Calculated properties

1. anion dissociation (BBrI<sub>2</sub>⁻ → BI<sub>2</sub>⁻ + Br, gas phase): ωB97M-V//ωB97X-D3(BJ) (remark: not checked against measurements) fragmentation energy at 0 K 3.34 eV
2. a-GaZnO (Ga:Zn = 1:2), O atom (bonded to 1 Ga and 3 Zn; 2.29 Å from the defect) at interstitial H (charge -1; as a hydroxyl; nearest metals Zn at 2.4 Å, Ga at 2.5 Å, Zn at 2.5 Å, Zn at 2.5 Å and Ga at 3.0 Å): r²SCAN (remark: not checked against measurements; a learned potential made the glass; metals trap two of the electrons, and in HSE06 such forms are almost never as stable as charge +1; without the cell's charged background, about 0.2 eV higher per unit of positive charge; with the core hole its sign may differ) O 1s BE shift (initial state only) vs. mean O BE of the defect-free film -0.37 eV, initial-state chemical shift of the O 1s XPS binding energy from the same atom's defect-free value -0.29 eV
3. cubic GaSb, W at the Ga position, Δμ<sub>i</sub> = 0 for all elements, relative to the elemental phases: HSE06 (remark: an unsure finite-size correction; a hybrid suits this metal reservoir poorly; not checked against measurements) formation energy for E<sub>F</sub> in the middle of the band gap 4.07 eV, defect charge state q (E<sub>F</sub> at midgap) 0.00 e, E<sub>f</sub>(q = +1, E<sub>F</sub> = E<sub>VBM</sub>) 3.71 eV, E<sub>f</sub>(q = 0, E<sub>F</sub> = E<sub>VBM</sub>) 4.07 eV, E<sub>f</sub>(q = -1, E<sub>F</sub> = E<sub>VBM</sub>) 4.87 eV
4. bixbyite In<sub>2</sub>O<sub>3</sub> [Ia-3], Sn–vacancy pair moving on the In sublattice, path: the lowest for long-range travel, charge -2: HSE06 (remark: not checked against measurements) E<sub>mig</sub> 2.78 eV
5. wurtzite AlN alloyed with Ca and Si at 16.7% and 16.7% of the cation sites, respectively, (0001) film, +1% biaxial strain, one Al<sub>32</sub>Ca<sub>8</sub>Si<sub>8</sub>N<sub>48</sub> SQS: r2SCAN+rVV10 ECN of Al 3.8, mean bond length at Al sites 1.901 Å, ECN of Ca 4.1, mean bond length at Ca sites 2.266 Å, ECN of Si 3.8, mean bond length at Si sites 1.778 Å
6. gaseous GeH2(iBu), name: dihydrido(isobutyl)germanium: B2GP-PLYP-D3(BJ)//ωB97X-D3(BJ) (remark: not checked against measurements) vertical ionisation energy (VIE) 7.80 eV, adiabatic ionisation energy 6.85 eV, electron affinity (vertical) 0.74 eV, electron affinity E(optimized neutral) − E(optimized anion) 1.42 eV, vertical photodetachment energy of the anion 1.97 eV
7. bare Ru(0001), surface Ru atom (bonded to 9 Ru, and to F of the adsorbate; level with the adsorbate-free surface's top heavy atom; one of 8 alike) beside the adsorbed product of the step WF5* → WF4* + F* (earlier: WF6 dissociates at its bond to F), coverage 0.99 per nm²: r2SCAN on r2SCAN+rVV10 geometries (remark: the product may have lower forms) Ru Bader charge (ground state) 0.12 e, atoms-in-molecules (AIM) charge on Ru with the core vacancy present and its charge counted -0.16 e, initial-state ΔBE(Ru 3d5/2) range across like atoms (max − min) 0.06 eV
8. polar Pca2₁ phase of Hf<sub>0.5</sub>Zr<sub>0.5</sub>O<sub>2</sub> with 9.38 cat.% Sr and compensating vacancies on 4.69% of O sites, cell and ions relaxed to zero stress, single Zr<sub>15</sub>Hf<sub>14</sub>Sr<sub>3</sub>O<sub>61</sub> SQS cell: r²SCAN (remark: not checked against measurements) ε<sub>∞</sub> (mean) 4.66
9. 19.1°[111] (-1 5 -4)/(-1 2 -1) ATGB in fcc Ir: r2SCAN + Landauer transport (remark: this method missed its lab check) Sharvin-corrected specific resistance 0.605 fΩ m², average electron reflection coefficient, incident from the (-1 5 -4) grain 54.9 %, average electron reflection coefficient, incident from the (-1 2 -1) grain 54.6 %, Landauer conductance per unit cross-sectional area 0.9044 ×10¹⁵ S/m²
10. freestanding (111)-oriented HfO<sub>2</sub> thin film 8 cation layers thick, cut from the ferroelectric orthorhombic Pca2_1 phase, polar axis along c, in-plane lattice parameters relaxed, areas refer to the as-cut cell, clean surfaces: r2SCAN+rVV10 (remark: not checked against measurements) lower principal in-plane strain from the bulk's lattice (positive if tensile) -0.73 %, higher principal in-plane strain from the bulk's lattice (positive if tensile) -0.44 %
11. gas-phase dissociative ionization e⁻ + MoCl5(SMe2) → MoCl4(SMe2) + Cl⁺ + 2 e⁻: PBE0-D3(BJ)//ωB97X-D3(BJ) (remark: not checked against measurements) 0 K thermochemical threshold energy 14.72 eV
12. bare monoclinic WO3(001), ordered monolayer of the phosphonic acid C4H11O3P (R-PO(OH)2 → RPO3H* + H*, R = butyl, H* on a surface anion), 3.69 molecules per nm², 2 per cell: rev-vdW-DF2 (remark: this kind of calculation missed its lab check; protons moved, so the layer isn't quite the equation's product) SAM thickness (uncoated surface's top atom to molecules' top atom, H atoms excluded) 5.1 Å
13. dimerized Si(100)-(2×1) surface saturated with one H atom per dimer atom, reaction SiHCl3 → SiHCl2* + Cl* (opening one of the surface's Si-Si bonds), A = 1.18 nm² per cell: r2SCAN+rVV10 length of the new Si-Si bond in the product 2.34 Å, Cl–Si bond length of the newly formed bond in the product 2.08 Å
14. 3C-SiC [F-43m], interstitial Ti: r2SCAN with HSE06 band edges (remark: a lower state may be missing; less sure for a partly filled d or f shell; an unsure finite-size correction) transition level (+4/+3) above E<sub>v</sub> 0.90 eV, transition level (+4/+3) below E<sub>c</sub> 1.33 eV, triple donor level (+3/+2) above E<sub>v</sub> 1.30 eV, triple donor level (+3/+2) below E<sub>c</sub> 0.92 eV
15. hexagonal Nb<sub>3</sub>SnS<sub>6</sub> [P6<sub>3</sub>/mcm], crystal structure from r2SCAN: r²SCAN Fermi velocity averaged over the Fermi surface 3.85 ×10⁵ m/s
16. β-Si<sub>3</sub>N<sub>4</sub>(0001) with 6.0 OH/nm² and 6.0 NH/nm², reaction Ru(dmbd)(CO)3 → Ru(dmbd)(CO)2* + CO (Ru(dmbd)(CO)3 = tricarbonyl(2,3-dimethylbutadiene)ruthenium), 1.50 nm² surface unit cell, gas-phase pressure of 10 Pa: transition-state theory on rev-vdW-DF2//r2SCAN+rVV10 (remark: this method missed its lab check on sticking probabilities; the slab has a lower form; with estimated vibrations) log10 of the net rate per site in s⁻¹ at 150 °C, ignoring competing reactions -13.9, log10 of the net rate per site in s⁻¹ at 250 °C, ignoring competing reactions -11.4, log10 of the net rate per site in s⁻¹ at 350 °C, ignoring competing reactions -9.7, log10 of the net rate per site in s⁻¹ at 450 °C, ignoring competing reactions -8.5
17. gas-phase ion-pair formation e⁻ + AsH(NHMe)2 → AsH(NHMe)⁻ + NHMe⁺ (rearranged) + e⁻: CCSD(T)//ωB97X-D3(BJ) (remark: not checked against measurements) 0 K thermochemical threshold energy 7.70 eV
18. free-standing 2H-MoSe<sub>2</sub> monolayer with Pd at the Se site: r2SCAN+rVV10 (remark: such values missed their lab check) acceptor level (0/−1) above E<sub>v</sub> 1.61 eV, acceptor level (0/−1) below E<sub>c</sub> -0.04 eV, vacuum-aligned ε(0/-1) -3.97 eV
19. Te-doped tetragonal ZrO<sub>2</sub> (P42/nmc) with 3.12% of the cation sites substituted, cell and ions relaxed to zero stress, single Zr<sub>31</sub>TeO<sub>64</sub> SQS cell: r2SCAN+rVV10 (remark: not checked against measurements) bulk modulus (Voigt–Reuss–Hill average) 182 GPa, Hill shear modulus, G<sub>H</sub> 74 GPa
20. GaEt3 adsorbed on Si0.5Ge0.5(100)-(2×1), with one H on each dimer atom, molecular adsorption, coverage 0.82 nm⁻²: ωB97M-V//r2SCAN+rVV10 (remark: not checked against measurements; one random arrangement of the alloy) binding energy to the surface (negative if bound) -0.75 eV
21. wurtzite AlN with Be on 4.17% of the cation sites and Hf on 4.17% of the cation sites, stress-free, one quasi-random Al44Be2Hf2N48 cell, uniform polarization reversal through the layered hexagonal structure: r²SCAN (remark: the same calculation in r2SCAN+rVV10 missed its lab check; real films switch at far lower fields) E<sub>c</sub> (intrinsic, max. path slope, forward) 27.6 MV/cm, backward-switching intrinsic E<sub>c</sub>, from the steepest gradient of the energy–polarization path 28.0 MV/cm
22. a-In–Ga–Zn–O with cation ratio In:Ga:Zn = 1:3:6, O atom (bonded to 1 Ga and 2 Zn at 1.83 to 2.13 Å), no defects, quench #2: LAK on r2SCAN geometries (remark: such values missed their lab check; a learned potential made the glass) ¹⁷O C_Q 5.16 MHz
23. initially bare amorphous InGaZnO<sub>4</sub> surface at an adsorbed HCl coverage of 12.0 nm⁻², surface area of 1.16 nm² per cell: r2SCAN+rVV10 (remark: a rebuilt layer, which a real surface needn't reach; one patch of a glass that a learned potential made) Bader charge before modification (mean), lifted surface In bonded to 5 added Cl 1.84 e, average Bader charge after modification on lifted surface In bonded to 5 added Cl 1.70 e
24. amorphous In-Ga oxide (In:Ga = 3:1), O atom (bonded to 3 In at 2.05 to 2.15 Å), defect-free, quenched sample 1: LAK on r2SCAN geometries (remark: such values missed their lab check; a learned potential made the glass) ¹⁷O C_Q 3.01 MHz